Simulation summary

At the DFT-r2SCAN level, Ba2TiGe2O8 (space group P4bm) shows a ΔE_f of -2.70 eV per atom. According to DFT-r2SCAN, monoclinic palladium gold fluoride (PdAu2F8) (space group P21/c) (at 600 K) has a phononic part of the thermal conductivity for heat flow along the crystallographic a axis of 0.53 W/m-K, a κ_ph ∥ b of 1.3 W/m-K and a κ_L,c of 1.1 W/m-K. According to DFT-r2SCAN, tetragonal Zn2SnSiAs4 (space group I-4) (remark: signs depend on the cell's orientation) has a nonlinear optical coefficient d14 of -128 pm/V and a nonlinear optical coefficient d31 of -24.3 pm/V. At the DFT-r2SCAN level, rhombohedral YOF (space group R-3m) shows a percent a-axis strain at 1% volumetric strain of 0.31 and a percentage lattice strain Δc/c at 1% volume dilatation of 0.39. According to DFT-r2SCAN, Na5NpO6 (space group C2/m) (at 300 K) has a cubic anharmonicity of the forces at classical thermal amplitudes as a percentage of the harmonic term of 18, a percentage contribution of four-phonon processes to the scattering of heat-carrying phonons of 17 and a 100 × κ_C/(κ_P + κ_C) of 11. According to r2SCAN + spin-orbit coupling, hole carriers in orthorhombic zinc gallium tin antimonide (ZnGaSnSb3) (space group Imm2) (remark: The undoped crystal's own electrons and holes change the coefficient by 10 μV/K or more up to 10¹⁹ per cm³ at 300 K, up to 10²⁰ at 600 K and up to 10²⁰ at 900 K, and the second set's often at heavier doping and lower temperature too. Those values, of which some even have their sign reversed, hang on the gap, and on giving electrons and holes the same relaxation time. r2SCAN can close a real gap) has a Seebeck coefficient at 600 K and a carrier concentration of 1e+18 cm⁻³ of -101 μV K⁻¹, a Seebeck coefficient at 600 K and a carrier concentration of 1e+19 cm⁻³ of -40 μV K⁻¹ and a Seebeck coefficient at 600 K and a carrier concentration of 1e+20 cm⁻³ of 121 μV K⁻¹. According to DFT-r2SCAN, the Ta 4f core level of Ba5Ta4O15 (space group P-3m1) (reference: tantalum, in space group 229) has a binding energy relative to the valence band maximum of 23.32 eV, a core-level binding energy shift of 1.72 eV, an initial-state contribution to the binding energy shift of -0.18 eV and a final-state screening contribution to the chemical shift of 1.90 eV. According to r2SCAN + spin-orbit coupling, electrons in SrNi2S4 (space group P21/m) (remark: The undoped crystal's own electrons and holes change the coefficient by 10 μV/K or more up to 10¹⁸ per cm³ at 600 K and up to 10¹⁹ at 900 K, and the second set's often at heavier doping and lower temperature too. Those values hang on the gap, and on giving electrons and holes the same relaxation time. r2SCAN usually makes a gap too narrow) has a Seebeck coefficient at 900 K and a carrier concentration of 1e+18 cm⁻³ of -359 μV K⁻¹, a Seebeck coefficient at 900 K and a carrier concentration of 1e+19 cm⁻³ of -374 μV K⁻¹, a Seebeck coefficient at 900 K and a carrier concentration of 1e+20 cm⁻³ of -249 μV K⁻¹ and a Seebeck coefficient at 900 K and a carrier concentration of 1e+21 cm⁻³ of -84 μV K⁻¹. At the r2SCAN+rVV10 level, orthorhombic rubidium vanadium selenide (RbVSe2) (space group Fddd) shows a Rb-projected ⟨ω_ph⟩ of 65 cm^-1, a V-projected ⟨ω_ph⟩ of 246 cm^-1 and a Se-projected ⟨ω_ph⟩ of 127 cm^-1. According to HSE06 + spin-orbit coupling, ZnIn2GeN4 (space group I-42m) has a 900 K conductivity-to-relaxation-time ratio (undoped) of 0.00063 ×10¹⁸ per Ω m s. According to DFT-r2SCAN, In2AlN3 (space group Cmc21) (at 300 K) has a cubic anharmonicity of the forces at classical thermal amplitudes as a percentage of the harmonic term of 15, a percentage contribution of four-phonon processes to the scattering of heat-carrying phonons of 4 and a 100 × κ_C/(κ_P + κ_C) of 0.00. At the r2SCAN+rVV10 level, rhombohedral MoTeS (space group R3m) shows a mean on-site interatomic force constant (IFC) for Mo of 315 N/m, a mean on-site interatomic force constant (IFC) for Te of 178 N/m and a mean on-site interatomic force constant (IFC) for S of 177 N/m. At the r2SCAN and r2SCAN+rVV10 level, rhombohedral zinc indium aluminum selenide (Zn3InAlSe6) (space group R3) (remark: signs depend on the cell's orientation) shows an ionic contribution to the Pockels coefficient r33 of -0.52 pm/V, an ionic contribution to the Pockels coefficient r13 of 0.36 pm/V, an ionic contribution to the Pockels coefficient r51 of 0.29 pm/V, an ionic contribution to the Pockels coefficient r22 of -0.22 pm/V, an ionic contribution to the Pockels coefficient r41 of 0.18 pm/V and an ionic contribution to the Pockels coefficient r11 of 0.13 pm/V. At the r2SCAN+rVV10 level, anti-PbCl2-type Cs2Se (at 300 K) shows a lattice contribution to the thermal conductivity of 0.42 W/m-K, a k_L (no isotope scattering) of 0.42 W/m-K, a lattice thermal conductivity κ_L for 100 nm grains of 0.38 W/m-K, a lattice thermal diffusivity of 0.43 mm²/s, an isochoric heat capacity per unit volume of 0.96 MJ/(m³ K) and a heat-capacity-weighted anharmonic linewidth (% of frequency) of 6.9. At the r2SCAN+rVV10 and r2SCAN level, monoclinic Pb5S2I6 (space group C2/m) shows a mean energy of the longitudinal polar phonons of 15 meV. At the r2SCAN + spin-orbit coupling level, conduction-band electrons in orthorhombic LaScO3 (space group Pnma) shows a Seebeck coefficient at 900 K and a carrier concentration of 1e+18 cm⁻³ of -724 μV K⁻¹, a Seebeck coefficient at 900 K and a carrier concentration of 1e+19 cm⁻³ of -526 μV K⁻¹, a Seebeck coefficient at 900 K and a carrier concentration of 1e+20 cm⁻³ of -332 μV K⁻¹ and a Seebeck coefficient at 900 K and a carrier concentration of 1e+21 cm⁻³ of -164 μV K⁻¹. At the r2SCAN + spin-orbit coupling level, conduction-band electrons in monoclinic bismuth selenide (Bi2Se3) (space group C2/m) (remark: The undoped crystal's own electrons and holes change the coefficient by 10 μV/K or more up to 10¹⁸ per cm³ at 600 K and up to 10¹⁹ at 900 K, and the second set's often at heavier doping and lower temperature too. Those values hang on the gap, and on giving electrons and holes the same relaxation time. r2SCAN usually makes a gap too narrow. HSE06 gives these bands a gap of 0.57 eV) shows a Seebeck coefficient at 300 K and a carrier concentration of 1e+18 cm⁻³ of -368 μV K⁻¹, a Seebeck coefficient at 300 K and a carrier concentration of 1e+19 cm⁻³ of -184 μV K⁻¹ and a Seebeck coefficient at 300 K and a carrier concentration of 1e+20 cm⁻³ of -60 μV K⁻¹. According to DFT-r2SCAN, orthorhombic vanadium cobalt boride (VCoB3) (space group Cmcm) has an rms vibrational amplitude of V in the a direction at 298 K of 0.047 angstrom, a b-axis RMS displacement of V at 298 K of 0.048 angstrom, a root-mean-square displacement of vanadium along the c axis at 298 K of 0.047 angstrom, an rms vibrational amplitude of Co in the a direction at 298 K of 0.053 angstrom, a b-axis RMS displacement of Co at 298 K of 0.046 angstrom and a root-mean-square displacement of cobalt along the c axis at 298 K of 0.055 angstrom. At the DFT-r2SCAN level, TlInS2-III (space group P63/mmc) shows a maximum phonon wavenumber of 289 cm^-1, a phonon band center of 141 cm^-1, a Θ_D from the first moment of the phonon DOS of 271 K, a largest phonon DOS gap of 0 cm^-1, a vibrational energy at 0 K of 26.3 meV atom⁻¹ and a specific heat at constant volume at 298 K of 0.247 J/g·K. At the r2SCAN+U level, monoclinic rubidium sodium manganese oxide (Rb2NaMnO4) (space group P21/m) (at 300 K) shows a phonon frequency at 50% of cumulative κ_lat (grain size 100 nm) of 47 cm^-1 and a phonon frequency at 90% of cumulative κ_lat (grain size 100 nm) of 264 cm^-1. At the DFT-r2SCAN level, rhombohedral AlTa3(PO4)6 (space group R3) (remark: signs depend on the cell's orientation) shows a piezoelectric strain constant d11 of 0.0 pC/N, a piezoelectric strain constant d14 of -0.9 pC/N, a piezoelectric strain constant d15 of 0.8 pC/N, a piezoelectric strain constant d22 of 0.3 pC/N, a piezoelectric strain constant d31 of 0.3 pC/N and a piezoelectric strain constant d33 of -1.8 pC/N. As measured, MgSiO3 (enstatite, Pbca) has a thermal conductivity of 4.34 W/(m K) (293 K). At the DFT-r2SCAN level, MgSiO3 (space group Pbcn) (at 300 K) shows a lattice contribution to the thermal conductivity of 5.3 W/m-K, a k_L (no isotope scattering) of 5.4 W/m-K, a lattice thermal conductivity κ_L for 100 nm grains of 4.4 W/m-K, a lattice thermal diffusivity of 2.1 mm²/s, an isochoric heat capacity per unit volume of 2.50 MJ/(m³ K) and a heat-capacity-weighted anharmonic linewidth (% of frequency) of 1.7. At the HSE06 + spin-orbit coupling level, hole carriers in monoclinic Rb2C6O4Br2·2H2O (space group P21/c) shows a Seebeck coefficient at 900 K and a carrier concentration of 1e+18 cm⁻³ of 771 μV K⁻¹, a Seebeck coefficient at 900 K and a carrier concentration of 1e+19 cm⁻³ of 573 μV K⁻¹, a Seebeck coefficient at 900 K and a carrier concentration of 1e+20 cm⁻³ of 374 μV K⁻¹ and a Seebeck coefficient at 900 K and a carrier concentration of 1e+21 cm⁻³ of 166 μV K⁻¹. At the DFT-r2SCAN level, spinel CdSc2S4 shows a mean on-site interatomic force constant (IFC) for Cd of 93 N/m, a mean on-site interatomic force constant (IFC) for Sc of 132 N/m and a mean on-site interatomic force constant (IFC) for S of 122 N/m. According to DFT-r2SCAN, orthorhombic sodium copper oxide (NaCu2O2) (space group Pnma) has a vibrational Helmholtz energy A_vib at 50 K of 54 meV atom⁻¹, a vibrational Helmholtz energy A_vib at 100 K of 52 meV atom⁻¹, a vibrational Helmholtz energy A_vib at 200 K of 40 meV atom⁻¹, a vibrational Helmholtz energy A_vib at 298 K of 20 meV atom⁻¹, a vibrational Helmholtz energy A_vib at 600 K of -80 meV atom⁻¹ and a vibrational Helmholtz energy A_vib at 1000 K of -270 meV atom⁻¹. At the DFT-r2SCAN level, monoclinic lanthanum niobium oxide (LaNb3O9) (space group P21/m) shows a B of 134 GPa. At the DFT-r2SCAN level, orthorhombic yttrium tantalum oxide (Y3TaO7) (space group C2221) (remark: signs depend on the cell's orientation) shows a piezoelectric strain constant d14 of -1.2 pC/N, a piezoelectric strain constant d25 of 0.3 pC/N and a piezoelectric strain constant d36 of -3.5 pC/N. According to DFT-r2SCAN, CuMg30AlO32 (space group P4/mmm) (at 600 K) has a κ_L along a in a single 100 nm grain of 7.4 W/m-K, a b-axis κ_ph within one 100 nm crystallite of 7.4 W/m-K and a single-grain lattice thermal conductivity κ_l (c axis, 100 nm grain) of 7.0 W/m-K. Experimentally, SmOBr (P4/nmm) has a density of 6.616 g/cm³. According to r2SCAN+rVV10, SmOBr (space group P4/nmm) (remark: 4f levels left out) has a hull distance of 0.0 meV atom⁻¹ and a crystal density of 6.66 g/cm^3. According to DFT-r2SCAN, hexagonal molybdenum oxide (MoO3) (space group P63/m) (at 600 K) has a lattice contribution to the thermal conductivity of 2.2 W/m-K, a k_L (no isotope scattering) of 2.2 W/m-K, a lattice thermal conductivity κ_L for 100 nm grains of 1.9 W/m-K, a lattice thermal diffusivity of 0.90 mm²/s, an isochoric heat capacity per unit volume of 2.41 MJ/(m³ K) and a heat-capacity-weighted anharmonic linewidth (% of frequency) of 5.4. According to r2SCAN+rVV10, monoclinic SnBS3 (space group P21/c) (remark: without LO-TO splitting) has a highest-frequency Γ mode without LO–TO splitting of 739 cm^-1. According to DFT-r2SCAN, orthorhombic Ho-Tl compound Ho3Tl5 (space group Cmcm) has a DOS(E_F) (with SOC) of 0.47 per eV per atom.